Calculated properties

Calculations on a defect pair of Sc at the Hf position and Si at the Hf position in monoclinic hafnium(IV) oxide (charge 0, spin 1/2, about C1 symmetry, nucleus: Hf with 7 O at 2.05 to 2.24 Å, 3.1 Å from the atom with the most spin) with DD-PBE0 on HSE06 geometries (remark: a lower, rearranged state exists; the isotropic part lacks core polarization) yield an isotropic ¹⁷⁷Hf hyperfine coupling a of -8.64 MHz and an axial ¹⁷⁷Hf hyperfine coupling b (A∥ = a + 2b) of -0.42 MHz.